We ran r²SCAN molecular dynamics on one impact of a neutral 25 eV Ar atom on amorphous SiO2 with 4.1 Si-CH3 per nm² (along the surface normal, aimed 0.1 Å off the midpoint of the widest opening between the top atoms, line of flight 1.83 Å from O 1.7 Å down and 1.53 Å from O 2.5 Å down from the top, substrate at 0 K) (remark: one trajectory, not a mean; a learned potential made the glass) and found that its max. Ar depth relative to the highest host atom (positive below, negative above) is 2.77 Å, its projectile–C distance of closest approach is 2.85 Å, its projectile–H distance of closest approach is 2.13 Å, its projectile–O distance of closest approach is 1.77 Å and its projectile–Si distance of closest approach is 1.76 Å.
We ran r²SCAN molecular dynamics on one impact of a neutral 25 eV Ar atom on bare Si(100), with buckled dimers (p(2×2)) (incident at 75° from the normal, on a line that passes 1.56 Å from Si at the top and 1.55 Å from Si 0.7 Å below the top, slab at 0 K) (remark: one trajectory, not a mean) and found that its max. Ar depth relative to the highest host atom (positive below, negative above) is -1.59 Å, its projectile–Si distance of closest approach is 1.93 Å and its maximum recoil energy of any Si target atom is 2.42 eV.
When one impact of a neutral 15 eV Ar atom on pristine MgO(100) (incident along the normal, aimed at a point 0.1 Å from the middle of the widest gap between the top atoms, on a line that passes 1.40 Å from O at the top and 1.45 Å from Mg at the top, slab at 0 K) is calculated with r²SCAN molecular dynamics (remark: one trajectory, not a mean), the max. Ar depth relative to the highest host atom (positive below, negative above) is -0.73 Å, the projectile–Mg distance of closest approach is 1.90 Å and the projectile–O distance of closest approach is 2.01 Å.
When one impact of a neutral 15 eV Ar atom on chlorinated monoclinic HfO2(-111) (2.3 terminal Cl nm⁻², 6.9 bridging Cl nm⁻²) (incident along the normal, aimed at a point 0.1 Å from the highest Hf atom, on a line that passes 0.10 Å from Hf at the top and 1.27 Å from O 1.5 Å below the top, slab at 0 K) is calculated with r²SCAN molecular dynamics (remark: one trajectory, not a mean), the max. Ar depth relative to the highest host atom (positive below, negative above) is -1.74 Å, the projectile–Cl distance of closest approach is 2.28 Å, the projectile–Hf distance of closest approach is 1.84 Å, the projectile–O distance of closest approach is 2.57 Å, the maximum recoil energy of any O target atom is 0.19 eV and the maximum recoil energy of any Hf target atom is 3.12 eV.